Computed values

r2SCAN+rVV10 run on vacuum-separated Hf0.5Zr0.5O2 (101) slab containing 16 cation planes and constructed from the non-centrosymmetric orthorhombic structure (space group Pca2_1), polar axis along c, alternating Hf and Zr planes, clean surfaces (remark: not checked against measurements; it may have no barrier to the lower form; only metastable) finished: effective coordination number in cation layer 13, counted from the positively polarized surface = 6.4, effective coordination number in cation layer 14, counted from the positively polarized surface = 6.4, effective coordination number in cation layer 15, counted from the positively polarized surface = 6.1, effective coordination number in cation layer 16, counted from the positively polarized surface = 4.8